[r2SCAN+rVV10] β-HfNI: mean atomic volume = 20.6 Å³ per atom
[r²SCAN] LuFeCo in P4_122: net magnetic moment μ = 1.09 Bohr magnetons per atom
[r²SCAN] Ni5SnGeSi3 in Cmc21: mean atomic volume = 13.3 Å³ per atom
[r²SCAN] BaNiSe2 in P4/nmm: calculated density = 5.84 g/cm3, decomposition energy (negative if stable) = 29 meV per atom, cohesive energy per atom = 4.27 eV per atom, DOS at the Fermi level = 0.25 per eV per atom
[r2SCAN+rVV10] Cs2YGaBr6 in R-3: mean atomic volume = 37.1 Å³ per atom
[r²SCAN] U3TiBi3Sb2 in P6_3/mcm: mean atomic volume = 27.0 Å³ per atom
[HSE] Cu2GaAlSe4 in I-42m: computed Eg (direct) = 1.42 eV
[r²SCAN] YPt2Cu3 in Imm2: formation enthalpy = -0.59 eV per atom
[r2SCAN+rVV10] Sr2C6(CO3)Cl2 in Amm2: net magnetic moment μ = 0.00 Bohr magnetons per atom
[r²SCAN] LiMgIrSn in F-43m: net magnetic moment μ = 0.00 Bohr magnetons per atom
[GGA-PBE] Sr7Se2Cl10 in C2/m: net magnetic moment μ = 0.00 Bohr magnetons per atom
[HSE] TlBiCdF6 in P-6: mean atomic volume = 14.8 Å³ per atom